First-principles data

formula	symmetry	method	density [g/cm³]	energy above competing phases [meV/atom]	cohesive energy [eV/atom]
Bi₂CuInO₆	P1, No. 1	r2SCAN+rVV10	8.97	69	4.17